DFT results

Q: What does HSE06 multiphonon capture (equal parabolas, linear coupling) plus radiative capture give for Ba in Al4Ga26In6N36?
A: The log10 of the hole capture coefficient is -8.58 cm³/s.

Q: What does HSE06 multiphonon capture (equal parabolas, linear coupling) plus radiative capture give for the Be dopant in AlN?
A: The log10 of the hole capture coefficient is -4.55 cm³/s.

Task: estimate the HSE06 multiphonon capture (equal parabolas, linear coupling) plus radiative capture result for the Li–O complex in Al3Ga33N36.
Answer: log10 of the hole capture coefficient -5.93 cm³/s

Q: What does HSE06 multiphonon capture (equal parabolas, linear coupling) plus radiative capture give for Cd in Al18Ga12In6N36?
A: The log10 of the hole capture coefficient is -7.00 cm³/s.

Task: estimate the VASP (PBE+U) result for the Hg dopant in Al8Ga28N36.
Answer: log10 of the hole capture coefficient -10.3 cm³/s, DLTS peak temperature 554 K and radiative electron capture coefficient 0.348 10⁻¹³ cm³/s

Task: estimate the HSE06 multiphonon capture (equal parabolas, linear coupling) plus radiative capture result for the Na–S complex in Al32In4N36.
Answer: log10 of the hole capture coefficient -9.58 cm³/s

Task: estimate the VASP (HSE06 on PBE+U geometries) result for Cd in Ga35In1N36.
Answer: log10 of the hole capture coefficient -7.06 cm³/s and radiative electron capture coefficient 0.514 10⁻¹³ cm³/s

Task: estimate the HSE06 multiphonon capture (equal parabolas, linear coupling) plus radiative capture result for the Li–O complex in GaN.
Answer: log10 of the hole capture coefficient -5.52 cm³/s

Q: What does HSE06 multiphonon capture (equal parabolas, linear coupling) plus radiative capture give for Mg in Al10Ga26N36?
A: The log10 of the hole capture coefficient is -4.22 cm³/s.